Task: estimate the r2SCAN+rVV10 result for an O atom (in C12H14O3Y; bonded to 2 O) of the adsorbed product of the step O-Y(MeCp)2* + O3 → O-Y(MeCp)(MeCpO3)* (earlier: Y(MeCp)3 binds at O-H and loses MeCp as MeCpH) on OH-terminated α-cristobalite SiO₂(101) bearing 4.9 single Si–OH groups per square nanometer (adsorption density 0.61 nm⁻²) (remark: the product may have lower forms).
Answer: min. O-O bond distance 1.43 Å, longest O-O bond distance 1.44 Å and height relative to the topmost heavy atom of the surface before adsorption 2.3 Å